Calculated properties

Formula & Case & Theory & Remark & Result \\
\hline
surface reaction PtCl2(CO)2(a) → PtCl2(CO)(a) + CO(a) over Si-terminated PtSi(011) (axes b < a < c) & - & harmonic transition-state theory on RPBE//rev-vdW-DF2 & it probably has a faster way to split; only an estimate, as no saddle converged & 300 °C reverse rate constant per site at unit coverages, log10(k/s⁻¹) 2.9; log10 of the reaction probability per gas-surface collision at 300 °C -2.8 \\
surface reaction Si(CH$_3$)$_3$(N(CH$_3$)$_2$)(ads) → Si(CH$_3$)$_3$(ads) + N(CH$_3$)$_2$(ads) on W(110) & - & harmonic transition-state theory on RPBE//rev-vdW-DF2 & only an estimate, as no saddle converged & 300 °C reverse rate constant per site at unit coverages, log10(k/s⁻¹) -4.8; log10 of the reaction probability per gas-surface collision at 300 °C -19.0 \\
cleavage of iodine from surface-bound SiF$_2$I$_2$, with SiF$_2$I and I both staying adsorbed, on tetragonal MoSi$_2$(112) terminated by silicon & - & harmonic transition-state theory on RPBE//rev-vdW-DF2 & - & 300 °C reverse rate constant per site at unit coverages, log10(k/s⁻¹) -3.9; log10 of the reaction probability per gas-surface collision at 300 °C -10.3 \\
the reaction Al(CH3)3* + MoF6* → Al(CH3)3F* + MoF5* on Mo(110) & - & harmonic transition-state theory on RPBE//rev-vdW-DF2 & only an estimate, as no saddle converged & 300 °C reverse rate constant per site at unit coverages, log10(k/s⁻¹) -1.0 \\
cleavage of SiH$_3$SiH$_2$SiH$_2$* into SiH$_3$SiH$_2$* and SiH$_2$* on MnP-type RhSi(011) terminated by Si (axis convention b < a < c) & - & harmonic transition-state theory on optB88-vdW//rev-vdW-DF2 & the same calculation in rev-vdW-DF2 missed its lab check on barriers; an adsorbate has partly split; the saddle has no imaginary mode on a rigid slab & 300 °C reverse rate constant per site at unit coverages, log10(k/s⁻¹) 3.1 \\
elementary step Hf(NH$_2$)Cl$_2$* → HfCl$_2$* + NH$_2$* on HfN(100) with mixed Hf/N termination & - & harmonic transition-state theory on rev-vdW-DF2 & this method missed its lab check on barriers; the program warned about an electronic state & 300 °C reverse rate constant per site at unit coverages, log10(k/s⁻¹) 9.0 \\
the reaction WOF4* + Si* → WOF3* + SiF* on Si-terminated tetragonal WSi2(112) & - & harmonic transition-state theory on r²SCAN+rVV10//rev-vdW-DF2 & the same calculation in rev-vdW-DF2 missed its lab check on barriers; the surface itself rearranges & 300 °C reverse rate constant per site at unit coverages, log10(k/s⁻¹) -9.3 \\
the reaction Mo(NH3)(CO)3* → Mo(NH3)(CO)2* + CO* on Mo/N-terminated β-Mo2N(001) & - & harmonic transition-state theory on r²SCAN+rVV10//rev-vdW-DF2 & the same calculation in rev-vdW-DF2 missed its lab check on barriers; the surface itself rearranges; only an estimate, as no saddle converged & 300 °C reverse rate constant per site at unit coverages, log10(k/s⁻¹) 5.7 \\
the reaction Co(CH3N(CH2)CH2CH2N(CH3)CH3)* → Co* + CH3N(CH2)CH2CH2N(CH3)CH3* on Al/Co-terminated CoAl(110) & - & harmonic transition-state theory on RPBE//rev-vdW-DF2 & may include the slab's own magnetism; the program warned about an electronic state; DFT didn't follow the whole path; the saddle is mainly another motion than the bond's breaking & 300 °C reverse rate constant per site at unit coverages, log10(k/s⁻¹) 5.9 \\
splitting of chemisorbed SiHI$_3$ into adsorbed SiHI$_2$ and an iodine adatom on Si-terminated TaSi$_2$(10$\bar{1}$2) & - & harmonic transition-state theory on optB88-vdW//rev-vdW-DF2 & the same calculation in rev-vdW-DF2 missed its lab check on barriers; the surface itself rearranges & 300 °C reverse rate constant per site at unit coverages, log10(k/s⁻¹) -1.8 \\
the reaction acac* + NH3* → Hacac* + NH2* on Rh(211) & Hacac: acetylacetone (enol), acac: acetylacetonate & harmonic transition-state theory on r²SCAN+rVV10//rev-vdW-DF2 & the same calculation in rev-vdW-DF2 missed its lab check on barriers; the slab's lower magnetic state isn't used & 300 °C reverse rate constant per site at unit coverages, log10(k/s⁻¹) 4.6 \\
splitting of surface-bound SiI$_3$OC(CH$_3$)(CHC(CH$_3$)(O)) into surface-bound acac and SiI$_3$ fragments on the NiSi$_2$(111) slab terminated by silicon & acac: acetylacetonate & harmonic transition-state theory on r²SCAN+rVV10//rev-vdW-DF2 & the same calculation in rev-vdW-DF2 missed its lab check on barriers; only an estimate, as no saddle converged & 300 °C reverse rate constant per site at unit coverages, log10(k/s⁻¹) 2.2; log10 of the reaction probability per gas-surface collision at 300 °C 0.0 \\
the reaction SiIN(CH3)2* → N(CH3)2* + SiI* on Si-terminated NbSi2(10-12) & - & harmonic transition-state theory on optB88-vdW//rev-vdW-DF2 & the same calculation in rev-vdW-DF2 missed its lab check on barriers; a pose with a barely broken bond is lower & 300 °C reverse rate constant per site at unit coverages, log10(k/s⁻¹) 7.1 \\
step in which adsorbed Al(CH$_3$)$_2$ and adsorbed TiBr$_4$ react to give adsorbed Al(CH$_3$)$_2$Br and adsorbed TiBr$_3$ on Al-terminated Al$_3$Ti(110) & - & harmonic transition-state theory on r²SCAN+rVV10//rev-vdW-DF2 & the same calculation in rev-vdW-DF2 missed its lab check on barriers; an adsorbate has partly split; may include the slab's own magnetism; the program warned about an electronic state; further bonds break past the saddle & 300 °C reverse rate constant per site at unit coverages, log10(k/s⁻¹) 10.8 \\
the reaction SiH3SiH2SiH2* → SiH3SiH2* + SiH2* on Si/Ti-terminated C54-TiSi2(131) (axes a < b < c) & - & harmonic transition-state theory on RPBE//rev-vdW-DF2 & an adsorbate has partly split; the barrier may be too low, as DFT didn't follow the whole path & 300 °C reverse rate constant per site at unit coverages, log10(k/s⁻¹) 1.1 \\
elementary step SiFI* → SiI* + F* at the Ni/Si-terminated (111) surface of NiSi & - & harmonic transition-state theory on optB88-vdW//rev-vdW-DF2 & the same calculation in rev-vdW-DF2 missed its lab check on barriers & 300 °C reverse rate constant per site at unit coverages, log10(k/s⁻¹) -1.0 \\